First-principles data

We ran MS0 on Zr2TiHfS8 in P-3m1, trigonal and found that its calculated smallest valence-to-conduction band gap at the same k-point is 0.846 eV. When RbTe in P-62m, hexagonal is calculated with vdW-DF-C09, the calculated smallest valence-to-conduction band gap at the same k-point is 0.918 eV. When SrZrO3 in Cmcm, orthorhombic (P = 7.5 GPa) is calculated with HSE06, the calculated smallest valence-to-conduction band gap at the same k-point is 5.246 eV. When C18H10Cl2 in P-1 (at 3 GPa) is calculated with r²SCAN+D3(BJ), the calculated smallest valence-to-conduction band gap at the same k-point is 1.060 eV. We ran HSE06 on NaNbWO6 in P-421m, tetragonal and found that its calculated smallest valence-to-conduction band gap at the same k-point is 3.915 eV and its median energy of optical transitions is 8.207 eV. When OsP4 (h, triclinic, P-1) is measured, the band gap is 0.6 eV (powder, 450 to 500 K, thermal gap, twice the resistivity activation energy, resistivity vs temperature). When OsP4 in C2221, orthorhombic is calculated with HSE12, the calculated smallest valence-to-conduction band gap at the same k-point is 2.100 eV and the hole effective mass m_h* harmonically averaged over directions is 0.382 m_0. When C18H8B2N4O4 in P-1, triclinic is calculated with HSE06+D3(BJ), the calculated smallest valence-to-conduction band gap at the same k-point is 1.439 eV. When Ga7AlAs2Sb6 in Pm, monoclinic is calculated with HSE06, the calculated smallest valence-to-conduction band gap at the same k-point is 0.484 eV. When Mg3Zn3Se2Te4 in P3m1, trigonal is calculated with PBEsol+U, the calculated smallest valence-to-conduction band gap at the same k-point is 1.440 eV. We ran HSE06+D3(BJ) on C26H16O2 in P21/c, monoclinic ((010) plane strained biaxially by +3%) and found that its calculated smallest valence-to-conduction band gap at the same k-point is 2.640 eV, its hole effective mass m_h* harmonically averaged over directions is 2.221 m_0, its ΔE vs. the undeformed cell is 0.784 meV atom⁻¹ and its average in-plane stress (tensile positive) is 0.381 GPa. We ran HSE06 on ZrGeO4 in I-4m2, tetragonal and found that its calculated smallest valence-to-conduction band gap at the same k-point is 5.292 eV, its shear modulus (VRH average) is 61.53 GPa, its VRH Young's modulus is 166.9 GPa, its second-order elastic constant C11 is 323.1 GPa, its second-order elastic constant C12 is 113.2 GPa and its second-order elastic constant C13 is 148.3 GPa. When ordered Cd0.25Hg0.75S in P-43m, cubic ((110) plane strained biaxially by +3%) is calculated with HSE06, the calculated smallest valence-to-conduction band gap at the same k-point is 0.608 eV. We ran r2SCAN on InAl6As3Sb4 in R3m and found that its calculated smallest valence-to-conduction band gap at the same k-point is 0.333 eV. We ran HSE06 on SrCa3O4 in Pm-3m and found that its calculated smallest valence-to-conduction band gap at the same k-point is 5.026 eV, its shear modulus (VRH average) is 73.47 GPa, its VRH Young's modulus is 181.6 GPa, its second-order elastic constant C11 is 215.1 GPa, its second-order elastic constant C12 is 64.21 GPa and its second-order elastic constant C44 is 72.19 GPa. We ran optB88-vdW on InSb3S3Te3 in Pm, monoclinic (remark: doubtful: the gap is so narrow that the bands may be crossed or inverted) and found that its calculated smallest valence-to-conduction band gap at the same k-point is 0.614 eV. We ran DSH on C12H14N4O6Zn in P-1, triclinic and found that its calculated smallest valence-to-conduction band gap at the same k-point is 6.257 eV.